Computed values

Calculations on In<sub>4</sub>GaP<sub>4</sub>Sb (space group Imm2) with r²SCAN yield a calculated electronic band gap of 0.44 eV.

With HSE12s, we obtain for the (110) surface of TiNi<sub>4</sub>Al<sub>5</sub> (space group P4/mmm) (8.0 Å thick film) a calculated electronic band gap of 0.00 eV.

Calculations on AlGaSiO5 (space group Cmc21) with rev-vdW-DF2 yield a calculated electronic band gap of 4.12 eV.

With HSE12, we obtain for Cu2HgSnSeS3 (space group No. 8) a calculated electronic band gap of 0.97 eV.

Calculations on the (110) surface of YScIn<sub>2</sub>N<sub>4</sub> (space group P4mm) (11.7 Å thick film) with r²SCAN yield a calculated electronic band gap of 1.07 eV.

With HSE06, we obtain for the (11-20) surface of NaCd4As3 (space group R-3m) (8.9 Å film) a calculated electronic band gap of 0.56 eV.

Calculations on CsKLu<sub>2</sub>P<sub>2</sub>O (space group I4mm) with HSE06 yield a calculated electronic band gap of 0.97 eV.

With HSE06, we obtain for the (001) surface of Au<sub>3</sub>Cu<sub>2</sub> (space group C2/m) (8.9 Å thick film) a calculated electronic band gap of 0.00 eV.

Calculations on the (010) surface of Sr<sub>3</sub>NiAg (space group C2/m) (8.2 Å thick film) with PBEsol yield a calculated electronic band gap of 0.00 eV.

With HSE06, we obtain for RuNi<sub>2</sub>Cu (space group P4/mmm) a calculated electronic band gap of 0.00 eV.

With HSE06, we obtain for the (11-20) surface of Hf<sub>3</sub>TiAs<sub>4</sub> (space group P3m1) (9.3 Å thick film) a calculated electronic band gap of 0.00 eV.

With M08-SO, we obtain for Ba<sub>2</sub>CaB<sub>2</sub>Se<sub>2</sub>S<sub>4</sub> (space group P-1) a calculated electronic band gap of 4.68 eV.

With LDA, we obtain for the (100) surface of AgCuTeO (space group P4/nmm) (3.8 Å thick film) a calculated electronic band gap of 0.00 eV.

With GW (G₀W₀@HSE06), we obtain for HfP<sub>2</sub>O<sub>6</sub>F<sub>2</sub> (space group P-3m1) a calculated electronic band gap of 8.69 eV.

With r²SCAN, we obtain for CoNi<sub>4</sub>Cu<sub>2</sub> (space group C2/m) a calculated electronic band gap of 0.00 eV.

With PBEsol, we obtain for a (110) film of Fr2Se (about 15 Å thick) a calculated electronic band gap of 1.16 eV.

With B1WC, we obtain for Sn<sub>5</sub>CdTeSe<sub>5</sub> (space group Cm) (remark: doubtful: the cells may differ in a second way, such as a distortion that only some of them made, so their differences needn't come from the stated change) a calculated electronic band gap of 0.85 eV.

With EV93, we obtain for the (11-20) surface of TiVN (space group P3m1) (7.2 Å film) a calculated electronic band gap of 0.00 eV.

With HSE12+SOC, we obtain for LuHf<sub>2</sub>In<sub>5</sub> (space group Cmmm) a calculated electronic band gap of 0.00 eV.

With HISS, we obtain for the (0001) surface of Ir2In3 (space group P-3m1) (11.0 Å film) a calculated electronic band gap of 0.00 eV.

With HSE06, we obtain for the (10-10) surface of Hf<sub>6</sub>ZnSn<sub>2</sub> (space group P-62m) (13.2 Å thick film) a calculated electronic band gap of 0.00 eV.

Calculations on the (010) surface of KCNSe (space group P2<sub>1</sub>/c) (7.5 Å thick film) with HSE12 yield a calculated electronic band gap of 4.98 eV.

Calculations on the (100) surface of Ta2RuPt (space group I4/mmm) (8.1 Å film) with MS0 yield a calculated electronic band gap of 0.00 eV.

With PBEsol, we obtain for the (010) surface of LuNi (space group Pnma) (4.0 Å film) a calculated electronic band gap of 0.00 eV.